Crystal & Space group & System & Theory & Remark & Change in rigid work of separation per P atom relative to the pure crystal [eV] & Theoretical cohesive strength for rigid-block separation [GPa] & Change in peak cohesive stress (σ$_{max}$ − σ$_{max}$,pure)/σ$_{max}$,pure [%] \\
\hline
cobalt metal (Co) & No. 194 & cleavage fracture on a (0001) plane decorated with P_Co substitutional defects, 1 P per 4 primitive in-plane unit cells (planar density 4.78 × 10¹⁴ cm⁻²), electrically neutral cell, fracture plane between layers initially 1.98 Å apart & PBEsol & not checked against measurements & -0.99 & 32.2 & -11.3 \\
aluminium (Al) & No. 225 & cleavage fracture on a (111) plane decorated with P_Al substitutional defects, 1 P per 4 primitive in-plane unit cells (planar density 3.63 × 10¹⁴ cm⁻²), electrically neutral cell, fracture plane between layers initially 2.30 Å apart & r2SCAN & not checked against measurements & -0.35 & 11.7 & -13.8 \\